First-principles data

ZrO2 in Pca21 (polar orthorhombic structure, axes b < c < a, in shear on (110) along [001], other stresses relaxed) was studied in r2SCAN meta-GGA (remark: on a k-mesh that may miss the band edges), where its calculated bandgap under a shear strain of 7.9% equals 4.32 eV. Within r2SCAN meta-GGA, cubic AlAs in F-43m (pulled along [100] under a steady isostatic pressure of 4 GPa, otherwise free to deform, stress and strain zeroed after pressurization) (remark: on a k-mesh that may miss the band edges) is found to have a calculated E_gap (tensile strain = 0%) of 1.73 eV, a calculated E_gap (tensile strain = 1%) of 1.69 eV, a calculated E_gap (tensile strain = 2.5%) of 1.63 eV, a calculated E_gap (tensile strain = 5%) of 1.52 eV, a calculated E_gap (tensile strain = 7.5%) of 1.42 eV and a calculated E_gap (tensile strain = 10%) of 1.31 eV. hexagonal CdSe in P6_3mc (wurtzite-type, sheared along [1-100] on (0001) with the remaining stresses relaxed to zero) was studied in HSE06 on r²SCAN geometries (remark: on a coarse k-mesh that may miss the band edges), where its energy gap Eg at the strain of maximum r2SCAN stress equals 1.08 eV. hexagonal CSi in P6_3mc (6H, tensile loading ∥ [2-1-10], uniaxial stress state) was studied in HSE06 on r²SCAN geometries (remark: on a coarse k-mesh that may miss the band edges), where its energy gap Eg at the strain of maximum r2SCAN stress equals 0.00 eV. Cleavage through a sheet of interstitial H in the (01-12) plane of LiTaO3 in R3c (LiNbO3-type structure, 7.12 H per nm² or 2 per primitive cell of the plane, neutral cell, cut between atomic planes 1.03 Å apart, with Li outermost on one side and O on the other) was studied in r2SCAN meta-GGA (remark: on a k-mesh that may miss the band edges), where its calculated Eg with the two halves rigidly pulled apart by 0.25 Å equals 2.48 eV, its calculated Eg with the two halves rigidly pulled apart by 0.45 Å equals 2.35 eV, its calculated Eg with the two halves rigidly pulled apart by 0.65 Å equals 2.23 eV, its calculated Eg with the two halves rigidly pulled apart by 0.9 Å equals 2.12 eV, its calculated Eg with the two halves rigidly pulled apart by 1.4 Å equals 1.97 eV and its calculated Eg with the two halves rigidly pulled apart by 2.2 Å equals 1.90 eV.